r2SCAN + Landauer transport predicts that Cl at the Σ17 (530)[001] symmetric tilt grain boundary in bcc W (substituting for W, 3.42 solute atoms per nm²) (remark: this method missed its lab check on pure metals' clean boundaries; the solute changed the boundary's structure; may not be converged) has a ΔRA relative to the clean boundary of 0.31 fΩ m², a RA product of 1.86 fΩ m², a mean probability of electron backscattering at the interface of 60.9 % and a Landauer conductance per unit area of 0.3279 ×10¹⁵ S/m². BEEF-vdW on rev-vdW-DF2 geometries predicts that an ordered monolayer of the carboxylic acid C12H24O2 (R-COOH → RCOO* + ½ H2, R = undecyl) on pristine (111) facet of Ni (4.81 molecules per nm², 1 per cell) (remark: not checked against measurements; uncertain by about 0.2 μB) has a spin moment of the ferromagnetic slab after coating minus that before of 0.2 μB per molecule. DFT (PBEsol) predicts that the band of the bend of CH bonded to two C and Mg (the 3rd highest in wavenumber of 4 such; 2 modes per cell) at the reacting site after the step O-SiMe3* + MgCp2 → O-Mg(C5H5)* + Si(C5H5)Me3 (earlier: SiMe3(NMe2) binds at O-H and loses NMe2 as HNMe2) on hydroxylated α-cristobalite SiO2(101) (single silanols, 4.9 OH/nm²) (1.6 nm² cell) (remark: such values missed their lab check in r2SCAN+rVV10; the product may have lower forms) has an intensity-weighted ⟨ν̃_harm⟩ of 852 cm^-1. HSE06 hybrid DFT predicts that the complex formed by nitrogen on the oxygen site and nitrogen on the oxygen site in cubic Y2O3 (Ia-3) (charge -1, spin 1/2, about C2 symmetry, nucleus: Y with 1 N at 2.29 Å and 5 O at 2.29 to 2.34 Å, 2.29 Å from the atom with the most spin, mean of 2 alike) (remark: this charge is never the stable one; the isotropic part lacks core polarization) has an isotropic HFCC of ⁸⁹Y of 3.05 MHz and a ⁸⁹Y uniaxial hyperfine constant (A∥ − a_iso)/2 of -0.27 MHz. ωB97M-V//ωB97X-D3(BJ) predicts that the gas-phase dissociative ionization e⁻ + PtF(acac) → PtF⁺ + acac + 2 e⁻ (acac: acetylacetonato) (remark: not checked against measurements; includes a large, rough spin-orbit shift; a ground state's spin is unsure) has a 0 K thermochemical threshold energy of 13.47 eV. DLPNO-CCSD(T)/CBS//B3LYP-D4 plus ωB97M-V/SMD solvation predicts that the aq. reaction producing H2O + P(O)(OH)2(OSiH2GeH3) from H3PO4 + SiH2(OH)(GeH3) (undissociated molecules at 1 mol/L in pure water, no explicit solvent) (remark: checked against only a few measurements) has a free energy of reaction ΔGr (T = 25 °C) of 2.2 kJ mol⁻¹. DFT (PBEsol) gives interstitial Ni in ZrSiO4 (I41/amd) (in the lowest form on its migration path) (remark: not checked against measurements) a relaxation volume in charge state +2 with the Fermi level at the valence band maximum of 6.8 Å3 and a relaxation volume in charge state +2 with the Fermi level at the conduction band minimum of 15.1 Å3. LC-ωPBE-D3(BJ)/SMD//B3LYP-D4 gives Si-Ge bond breaking by OH⁻(aq) in SiGe modeled as a SiH2(GeH3)-GeH3 cluster (6 further explicit waters, etchant at 1 mol/L, associative path) (remark: this method missed its lab check) a ΔG(separated reactants → reactant complex) at 25 °C of 26.3 kJ mol⁻¹, a free energy of the Si–O bond-forming transition state TS1 relative to the isolated reactants at 25 °C of 53.5 kJ mol⁻¹, a ΔG for forming the first intermediate, an adduct, from the separate reactants at 25 °C of 39.9 kJ mol⁻¹, a Gibbs free energy change ΔG on going from the separated reactants to the second TS (Si–Ge scission) at 25 °C of 69.9 kJ mol⁻¹, a ΔG of the second intermediate vs. separated reactants (bond broken, new group bound to the center, 25 °C) of 36.1 kJ mol⁻¹ and a Gibbs free energy change at 25 °C from the isolated reactants to the third transition state (transfer of hydrogen) of 38.2 kJ mol⁻¹. HSE06 hybrid DFT gives C on O's site next to interstitial Cu in alpha-Al2O3 (R-3c) (in its lowest form at each charge) (remark: the spin is unsure; the supercell may bias an open shell's anisotropy; not checked against measurements) a ΔEf (q = +1, EF = E_VBM) at a hydrostatic volume change ΔV/V0 = -1.5% of 367 meV, a ΔEf (q = +1, EF = E_VBM) at a hydrostatic volume change ΔV/V0 = +1.5% of -356 meV, a ΔE_form (-2% biaxial strain, (001) plane, q = +1, EF at VBM) of 485 meV, a ΔE_form (+2% biaxial strain, (001) plane, q = +1, EF at VBM) of -254 meV, a change in defect formation energy at -1% strain under uniaxial stress along [100] for charge state +1, most favorable orientation, Fermi level at the VBM of 72 meV and a change in defect formation energy at +1% strain under uniaxial stress along [100] for charge state +1, most favorable orientation, Fermi level at the VBM of -54 meV. r2SCAN meta-GGA gives Ti-on-Si substitution at the tetragonal-MoSi2(110)/3C-SiC(111) coincidence interface, Si-terminated on the SiC side (one solute atom per 0.71 nm², matched at 4:9 surface cells, rotated by 0.1°, SiC strained by -2% and -2.3%) (remark: not checked against measurements; an idealized interface, with no sites tried inside the SiC; includes a transfer of charge that parted faces wouldn't have) an energy of segregation to the SiC free surface created by fracture, from a substitutional site in bulk MoSi2 (negative if exothermic) of 0.09 eV. r2SCAN meta-GGA predicts that Hf substituting for Ga near the a-HfO2/a-InGaZnO4 interface (3.3 Å into the amorphous InGaZnO4 from interface 1, at a site bonded to 4 O, Fermi level at the VBM of amorphous InGaZnO4, against hcp Hf and α-Ga) (remark: one site in one model; not converged with the cell's size; not checked against measurements) has a formation energy (q = +1) of -5.99 eV. r2SCAN on r2SCAN+rVV10 geometries predicts that a C atom (in CHO; bonded to H and O, and to O of the surface) of reacted HCOOH (split into OH (on Zn) and CHO (on O and Zn)) on hydroxylated wurtzite ZnO(0001) (5.6 bridging OH/nm²) (coverage 0.92 per nm²) (remark: the slab has an unscreened polarization field; other products may be lower; less sure, as electrons probably drifted into a level that the hole pulls down) has a net Bader charge of the core-ionized carbon atom, core-hole charge included of 0.46 e and an adsorbate's uptake of Bader electrons in response to core ionisation (overstates the charge transfer) of 1.08. r2SCAN+rVV10 gives the reaction Pb (adatom) + Si (top layer) → Pb (top layer) + Si (adatom) (an adatom's exchange into the top layer) on adsorbate-free Si0.75Ge0.25(001)-(2×1) with its in-plane lattice constrained to that of Si (−1.0%) (2.36 nm² cell) (remark: a structure isn't fully relaxed; one random arrangement of the alloy) a zero-point vibrational energy correction to the barrier height of -0.02 eV. HISS predicts that the complex formed by substitutional tellurium and substitutional germanium in Si (net spin 0 μB at charge +2 and 1 μB at charge +1) (remark: such values missed their lab check) has a relaxation energy in charge state +2, from the equilibrium geometry of charge state +1 of 0.03 eV, a Huang–Rhys S of the final charge state +2 after a vertical transition at the geometry of charge state +1 of 0.85, an effective phonon frequency ħΩ for charge state +2 in the +2/+1 configuration coordinate diagram of 33 meV, a relaxation energy in charge state +1, from the equilibrium geometry of charge state +2 of 0.03 eV, a Huang–Rhys S of the final charge state +1 after a vertical transition at the geometry of charge state +2 of 0.82 and an effective phonon frequency ħΩ for charge state +1 in the +2/+1 configuration coordinate diagram of 31 meV. r2SCAN meta-GGA gives chromium on the tungsten site in WC (P-6m2) (remark: not checked against measurements) a dissolution energy of Cr with elemental bulk Cr and W as reference states of 1.04 eV. LAK on r2SCAN geometries predicts that a Ga atom (bonded to 4 O; 2.47 Å from the defect) at interstitial H (charge -1; as a hydroxyl; nearest metals Ga at 2.5 Å, In at 2.5 Å, In at 2.7 Å, In at 2.7 Å and In at 2.8 Å) in indium gallium oxide (amorphous, 1 In per 1 Ga) (remark: such values missed their lab check; a learned potential made the glass; it may ionize in a larger cell; metals trap two of the electrons, and in HSE06 such forms are almost never as stable as charge +1; includes a lasting rearrangement of the glass) has a ⁷¹Ga QCC (C_Q) of -15.4 MHz.